{"compound": "La-doped polar orthorhombic ZrO2 (Pca2₁) with La on 12.5% of cation sites and charge-compensating vacancies on 3.12% of O sites", "system": "zero pressure, one Zr28La4O62 SQS", "method": "DFT (LDA)", "remark": "not checked against measurements; the polar phase is strongly distorted", "lattice constant a [Å]": 5.204, "lattice constant b [Å]": 5.094, "lattice constant c [Å]": 5.141}
{"compound": "the gas-phase dissociative electron attachment e⁻ + BH3(NCMe) → BH2(NCMe) + H⁻", "system": "NCMe: acetonitrile", "method": "ωB97M-V//ωB97X-D3(BJ)", "remark": "not checked against measurements", "thermochemical threshold energy at 0 K [eV]": 2.43}